Rh at the symmetric Σ7 [1̄11] tilt grain boundary on the (321) plane in bcc Mo, substituting for Mo 0.8 Å from the boundary plane, one solute atom per 0.93 nm²; r²SCAN (remark: this method missed its lab check); ΔE_seg (bulk Mo substitutional reference, negative = exothermic segregation) -0.76 eV
germanium, O–Bi complex (Oᵢ–Bi_Ge), net spin 1 μB at charge 0 and 0 μB at charge -1; HISS (remark: one charge is never the lowest (negative U); the pair isn't bound at some charges); mass-weighted structural difference ΔQ = (Σ mi ΔR_i²)^½ between charge states 0 and -1 4.87 amu^½ Å; maximum ionic displacement between the 0 and -1 charge states 0.46 Å